First-principles data

* Fe₄Co₃Ir [P4/mmm, #123]: r2SCAN log-log slope of magnetic moment versus volume 0.35, bulk modulus −V(∂P/∂V) 211 GPa
* Ba₃ZnGe₃ [C2/m, #12]: r2SCAN Drude plasma frequency 0.95 eV, Fermi velocity vF (rms) 2.91 ×10⁵ m/s, interconnect figure of merit ρλ 171 ×10⁻¹⁶ Ω m², minimum plasma frequency 0.80 eV, maximum plasma frequency 1.13 eV, ρλ product along the best axis 129 ×10⁻¹⁶ Ω m²